{"compound": "Pb2Cu(BO3)2", "space_group": "P2_1/c", "method": "r2SCAN meta-GGA", "spontaneous magnetization [T]": 0.084}
{"compound": "FePd4In", "space_group": "C2/m", "method": "r2SCAN meta-GGA", "spontaneous magnetization [T]": 0.48, "spin polarization ratio at the Fermi level [%]": -38}
{"compound": "FeCr2IrO8", "space_group": "Cmmm", "method": "r2SCAN+U", "spontaneous magnetization [T]": 0.17, "spin polarization ratio at the Fermi level [%]": -13}
{"compound": "Sr2PuHfO6", "space_group": "C2/m", "method": "r2SCAN+U", "spontaneous magnetization [T]": 0.32}
{"compound": "Eu2PtN2", "space_group": "I4/mmm", "method": "r2SCAN meta-GGA", "spontaneous magnetization [T]": 1.71, "spin polarization ratio at the Fermi level [%]": 98}
{"compound": "Na3Sr2EuBiP2", "space_group": "Amm2", "method": "r2SCAN+rVV10", "spontaneous magnetization [T]": 0.34}
{"compound": "Zr2NiSi", "space_group": "Amm2", "method": "r2SCAN meta-GGA", "spontaneous magnetization [T]": 0.13, "spin polarization ratio at the Fermi level [%]": -7}
{"compound": "Fe4OF7", "space_group": "Cm", "method": "r2SCAN+U", "spontaneous magnetization [T]": 0.57}
{"compound": "NaZnCrF6", "space_group": "P-31c", "method": "r2SCAN+U", "spontaneous magnetization [T]": 0.31}
{"compound": "CsPu3O9", "space_group": "P-1", "method": "r2SCAN+U", "spontaneous magnetization [T]": 0.36}
{"compound": "MnF5", "space_group": "Pnma", "method": "r2SCAN+U+rVV10", "spontaneous magnetization [T]": 0.30}
{"compound": "ZrNi4Ir", "space_group": "F-43m", "method": "r2SCAN meta-GGA", "spontaneous magnetization [T]": 0.26, "spin polarization ratio at the Fermi level [%]": -33}